First-principles data

formula	system	functional	remark	reaction enthalpy at 298 K [eV]
reaction 1/2 [ScCl3]2(g) + 5/4 Si2H6(g) → ScSi(s) + 3/2 SiCl2(g) + 15/4 H2(g)	-	CCSD(T) with measured sublimation enthalpies and rev-vdW-DF2's formation energy of the solid	-	3.15
reaction IrCp(CO)2(g) + 15/7 AlH(CH3)2(g) → IrAl(s) + 8/7 AlCp(g) + 2 CO(g) + 25/7 CH4(g)	-	ωB97M-V with measured sublimation enthalpies and rev-vdW-DF2's formation energy of the solid	this method missed its lab check	-2.94
reaction Cu(hfac)(cod)(g) + 3/2 [AlI3]2(g) + 7/2 H2(g) → CuAl2(s) + Al(hfac)I2(g) + cod(g) + 7 HI(g)	cod: 1,5-cyclooctadiene, hfac: hexafluoroacetylacetonate	ωB97M(2) with measured sublimation enthalpies and rev-vdW-DF2's formation energy of the solid	the same calculation in ωB97M-V missed its lab check	6.24
reaction 5 Ni(CH2CHCH2)Cp(g) + 8 AlCl3(g) + 29/2 H2(g) → Ni5Al3(s) + 5 AlCp(g) + 5 C2H2(g) + 5 CH4(g) + 24 HCl(g)	-	ωB97M-V with measured sublimation enthalpies and rev-vdW-DF2's formation energy of the solid	this method missed its lab check	23.02
reaction 2 Ni(acac)2(g) + 7 AlI3(g) + 13/2 H2(g) → Ni2Al3(s) + 4 Al(acac)I2(g) + 13 HI(g)	acac: acetylacetonate	ωB97M-V with measured sublimation enthalpies and rev-vdW-DF2's formation energy of the solid	this method missed its lab check	-1.61
the reaction Ni(iPr-dad)2(g) + SiH4(g) → NiSi(s) + 2 iPr-dad(g) + 2 H2(g)	iPr-dad: 1,4-diisopropyl-1,4-diazabutadiene	ωB97M(2) with measured sublimation enthalpies and rev-vdW-DF2's formation energy of the solid	the same calculation in ωB97M-V missed its lab check	-0.65
MoF₆(g) + 4 SiH₃N(CH₃)₂(g) → MoSi₂(s) + 2 SiHF₃(g) + 4 HN(CH₃)₂(g) + 3 H₂(g)	-	CCSD(T) with measured sublimation enthalpies and rev-vdW-DF2's formation energy of the solid	-	-9.87
Ti(C₆H₆)₂(g) + 2 SiH₃CH₃(g) → TiSi₂(s) + 2 C₆H₆(g) + 2 H₂(g) + 2 CH₄(g)	-	ωB97M-V with measured sublimation enthalpies and rev-vdW-DF2's formation energy of the solid	this method missed its lab check	-3.17
reaction 1/2 [Cu(Me-amd)]2(g) + 1/2 Al(CH3)3(g) → Cu(s) + 1/2 Al(Me-amd)(CH3)2(g) + 1/2 HMe-amd(g) + 1/4 C2H4(g)	HMe-amd: N,N'-dimethylacetamidine, Me-amd: N,N'-dimethylacetamidinate	CCSD(T) with measured sublimation enthalpies	-	-0.67
reaction 5 Al(CH3CH(CH2)CH3)3(g) + Ti(N(CH3)2)2Cl2(g) → Al3Ti(s) + 2 AlCl(g) + 15 CH3C(CH2)CH3(g) + 2 CH3NCH2(g) + 17/2 H2(g)	-	ωB97M(2) with measured sublimation enthalpies and rev-vdW-DF2's formation energy of the solid	the same calculation in ωB97M-V missed its lab check	14.90
reaction 2 Sc(MeCp)3(g) + Al(N(CH3)2)3(g) → Sc2Al(s) + 6 cyclo[C(CH2)CHCHCHCH](g) + 3/2 C2H2(g) + 3 HCN(g) + 9 H2(g)	-	CCSD(T) with measured sublimation enthalpies and rev-vdW-DF2's formation energy of the solid	-	22.73
reaction Ir(acac)(CO)2(g) + 3/2 N2H4(g) → Ir(s) + 3 HCN(g) + 4 CO(g) + 5 H2(g)	acac: acetylacetonate	ωB97M-V with measured sublimation enthalpies	this method missed its lab check	5.34
reaction Ru(dmpd)2(g) + 13 O3(g) → Ru(s) + 14 CO2(g) + 11 H2O(g)	dmpd: 2,4-dimethylpentadienyl	ωB97M(2) with measured sublimation enthalpies	the same calculation in ωB97M-V missed its lab check	-108.26
deposition of solid Mo by Mo(C₆H₆)₂(g) + 3 N₂H₄(g) → Mo(s) + C₆H₆(g) + 6 HCN(g) + 6 H₂(g)	-	ωB97M(2) with measured sublimation enthalpies	the same calculation in ωB97M-V missed its lab check	3.31
reaction 1/2 [Cu(Me-amd)]2(g) + 2 [AlH(CH3)2]2(g) → CuAl(s) + Al(Me-amd)(CH3)2(g) + 2 Al(CH3)3(g) + 2 H2(g)	Me-amd: N,N'-dimethylacetamidinate	ωB97M(2) with measured sublimation enthalpies and rev-vdW-DF2's formation energy of the solid	the same calculation in ωB97M-V missed its lab check	-0.85
reaction Rh(EtCp)(cod)(g) + 30 HCOOH(g) → Rh(s) + 45 CO(g) + 51/2 H2(g) + 15 H2O(g)	cod: 1,5-cyclooctadiene	ωB97M(2) with measured sublimation enthalpies	the same calculation in ωB97M-V missed its lab check	28.20
the reaction Pt(CH3)2(cod)(g) + 29 H2O2(g) → Pt(s) + 10 CO2(g) + 38 H2O(g)	cod: 1,5-cyclooctadiene	CCSD(T) with measured sublimation enthalpies	-	-96.91
reaction Ni(iPr-dad)2(g) → Ni(s) + 2 CH3CHCH2(g) + 2 CH3CN(g) + 2 C2H4(g) + 2 HCN(g) + 2 H2(g)	iPr-dad: 1,4-diisopropyl-1,4-diazabutadiene	ωB97M(2) with measured sublimation enthalpies	the same calculation in ωB97M-V missed its lab check	6.03
reaction 5 MoH2Cp2(g) + 3 SiH3N(CH3)2(g) → Mo5Si3(s) + 10 CpH(g) + 3 CH3NCH2(g) + 6 H2(g)	-	CCSD(T) with measured sublimation enthalpies and rev-vdW-DF2's formation energy of the solid	-	-0.08
reaction Co(iPr-dad)2(g) + 8 SiH2I2(g) → CoSi2(s) + 2 CH3CCH(g) + 3 C2H4(g) + 6 SiI2(g) + 4 HCN(g) + 10 H2(g) + 4 HI(g)	iPr-dad: 1,4-diisopropyl-1,4-diazabutadiene	ωB97M(2) with measured sublimation enthalpies and rev-vdW-DF2's formation energy of the solid	the same calculation in ωB97M-V missed its lab check	21.02
reaction WOCl4(g) + 1/2 (CH3)2NNH2(g) → W(s) + CO(g) + 1/2 N2(g) + 4 HCl(g)	-	ωB97M-V with measured sublimation enthalpies	this method missed its lab check	1.21